Computed values

| Formula | Symmetry | System | Method | DOS within ~0.2 eV of E_F [states/eV per atom] |
|---|---|---|---|---|
| (10-10) NiAuSn2 surface | P-3m1, #164 | 10.8 Å thick layer | GGA-PBEsol | 0.610 |